Simulation summary

We ran transition-state theory on r²SCAN+rVV10 on trimethylamine adsorbed on bare Ru(0001) (1.01 nm² cell, gas at 10 Pa) and found that its log10 of the equilibrium fractional coverage by the intact molecule, ignoring reactions (250 °C) is 0.0.
We ran r²SCAN on r²SCAN+rVV10 geometries on a Cl atom (bonded to 3 Mo of the surface; one of 3 alike) of reacted SiHCl3 (split into SiH (on Mo) and 3 × Cl (on Mo)) on adsorbate-free Mo(110) (coverage 0.89 per nm²) (remark: other products may be lower) and found that its Bader charge of Cl (ground state) is -0.63 e, its Bader charge of Cl (with the core hole, counting its charge) is -0.12 e, its adsorbate's gain of Bader electrons with the core hole (which overstates the charge transfer) is 0.58 and its range of the initial-state Cl 2p3/2 shifts over the like atoms (highest less lowest) is 0.13 eV.
We ran transition-state theory on ωB97M-V//r²SCAN+rVV10 on Mo(CO)6 adsorbed on a full inhibitor layer of hexafluoroacetylacetone (enol) (bound by Hhfac + OH* → C5HO2F6* + H2O; 2.7 per nm²), less one molecule per cell, on amorphous Al2O3 with 7.2 OH per 100 Å² of surface (1.11 nm² cell, gas at 10 Pa) (remark: not checked against measurements; one patch of a glass that a learned potential made; the slab has a lower form; with estimated vibrations) and found that its log10 of the equilibrium fractional coverage by the intact molecule, ignoring reactions (250 °C) is -7.6.
We ran r²SCAN+rVV10 on a gain peak (mostly the symmetric Si-H stretch of SiH3 bonded to Ge) in the infrared difference spectrum (after less before, reacting groups only, field normal to the surface, 20 cm-1 line width) of the step Si2H6(g) → SiH3* + SiH3* (at the two atoms of one dimer (bare Si and bare Ge)) on otherwise H-terminated Si(001)-2×1 (2.4 nm² cell) (remark: the product may have lower forms) and found that its harmonic wavenumber is 2202 cm-1.
We ran r²SCAN+rVV10//rev-vdW-DF2 on the reaction SiH3Cl* → SiH3* + Cl* on Si-terminated Mo5Si3(110) (remark: not checked against measurements) and found that its reaction energy (each species adsorbed separately) is -0.84 eV.
We ran rev-vdW-DF2 on the reaction Rh(Cp)* → Rh* + (Cp)* on Rh(211) (remark: this method puts whole depositions too far uphill) and found that its reaction energy (each species adsorbed separately) is 0.12 eV.
We ran one-shot HSE06 on r²SCAN+rVV10 orbitals and geometries on a slab model of the tetragonal HfO2 (112) surface (P42/nmc, free-standing, 8 cation layers) (indexed on a 3.6 × 3.6 × 5.2 Å cell, with 2 H2O taken up on each face per 36 Å² cell) (remark: not checked against measurements; it may have no barrier to the lower form; sensitive to the arrangement of H; only metastable) and found that its change in ionisation energy from the bare film (from the bulk band edge, mean of both faces) is 0.24 eV.
We ran PBEsol on rescaled r²SCAN geometries (VASP) on S_Ge at the ISF on the (111) plane in germanium [Fd-3m] (charge 0) (remark: not checked against measurements; the reference site may not be converged; a lower structure may be missing) and found that its segregation energy (on the site nearest the fault plane, negative if bound) is -0.252 eV.